First-principles data

- Mg-Pt-Au compound Mg₂Pt₉Au in P4/mmm, tetragonal: r2SCAN nearest neighbours (Mg–Pt) 2.76 Å, nearest neighbours (Pt–Pt) 2.77 Å, nearest neighbours (Pt–Au) 2.78 Å
- Sc6Co2Si in Immm: r2SCAN nearest neighbours (Co–Co) 2.17 Å, nearest neighbours (Sc–Co) 2.47 Å, nearest neighbours (Sc–Si) 2.77 Å
- lanthanum gold silicide La₂Au₃Si in Pmm2, orthorhombic: r2SCAN nearest neighbours (Au–Si) 2.49 Å, nearest neighbours (Au–Au) 2.77 Å, nearest neighbours (La–Au) 3.20 Å
- Ag6Sn in R-3m: r2SCAN nearest neighbours (Ag–Ag) 2.79 Å, nearest neighbours (Ag–Sn) 2.88 Å
- YAsO4 in P21/c: r2SCAN nearest neighbours (As–O) 1.69 Å, nearest neighbours (Y–O) 2.32 Å
- CsRbAgBr4 in Cmcm: r2SCAN+rVV10 nearest neighbours (Ag–Br) 2.66 Å, nearest neighbours (Rb–Br) 3.49 Å, nearest neighbours (Cs–Br) 3.50 Å
- Y-Rh-Cu compound Y₄Rh₃Cu in P4/mmm, tetragonal: r2SCAN nearest neighbours (Y–Rh) 2.96 Å, nearest neighbours (Y–Cu) 2.98 Å
- potassium neptunium vanadium sulfide K₂Np₂VS₆ in C2/m, monoclinic: r2SCAN+rVV10 nearest neighbours (V–S) 2.55 Å, nearest neighbours (Np–S) 2.70 Å, nearest neighbours (K–S) 3.15 Å